Computed values

formula, space group, theory, rigidity modulus [GPa], elastic modulus [GPa]
O₈SnTi₃, P2, r2SCAN, 92, 242